First-principles data

ordered GaSe0.5S0.5, free-standing 2D crystal, bilayer, 180° twist, S above a hollow site by rSCAN => calculated VBM–CBM gap 2.08 eV
SrPbPI, free-standing 2D crystal by PET-MAD-S 1.6 (machine-learned potential) (remark: doubtful: it includes the strain energy of another functional's geometry) => formation energy -1.11 eV/atom
double perovskite Ba2MnWO6 (Fm-3m) by PET-OMat-S+D3(BJ) (machine-learned potential) => atomic volume 14.2 Å³ per atom
CdNiO2 (P3m1) by optB88-vdW (remark: doubtful: it includes the strain energy of another functional's geometry) => formation energy -0.91 eV/atom
GaSe, free-standing 2D crystal, bilayer, 180° twist, Se above a hollow site by GLLB-SC => calculated VBM–CBM gap 2.40 eV
HfZrGeSiO8 (I-4), superlattice, 1/1 stacking by DFT (PBE) => formation energy -2.83 eV/atom
AlInGa2Sb4 (P222), superlattice, 1/1 stacking by r2SCAN meta-GGA => atomic volume 24.6 Å³ per atom
PtS2, sheet, two layers, parallel, S over Pt by DFT-LDA => E_vac − E_VBM 6.09 eV
Cd3HgSe2Te2 (P3m1) by PET-MAD-S 1.6 (machine-learned potential) => stiffness matrix element C44 10.55 GPa, VRH Poisson's ratio 0.362, longitudinal acoustic velocity (polycrystalline average) 3.085 km s⁻¹, isotropic aggregate VS 1.434 km s⁻¹, θD from the mean sound velocity 151.2 K
InSbTe3, sheet by r2SCAN meta-GGA => calculated VBM–CBM gap 0.43 eV
BaPd2As2 (C2/m) by PET-OMat-S (machine-learned potential) => formation energy -0.74 eV/atom
BaSrMn2O6 (P-6m2), superlattice, 1/1 stacking by PBE+U => maximum local spin moment 3.003 Bohr magnetons
WGeSi (Cmcm) by DFT-LDA => a-axis lattice constant 4.587 Å, cell parameter along the b axis 7.965 Å, c-axis lattice parameter 4.583 Å, D_calc 11.29 g/cc, mean nearest-neighbor separation 2.617 Å, W–neighbour distance averaged over the 10 closest atoms 2.647 Å
ScBiSe2Te, free-standing 2D crystal, double layer, 180° relative rotation, Te over a deeper Se site by PBE+D3(BJ) => a-axis lattice constant 4.039 Å, mean nearest-neighbor separation 2.830 Å, separation of the outermost nuclei along the surface normal 16.68 Å, interlayer separation d (center to center) 9.822 Å
MoSSe, free-standing 2D crystal, bilayer, 180° twist, S on top of Se by vdW-DF-C09 (remark: doubtful) => E_vac − E_VBM 4.81 eV
GeSe, sheet, two layers, turned 180°, Ge over Ge by PBE+SOC => calculated direct band gap 1.559 eV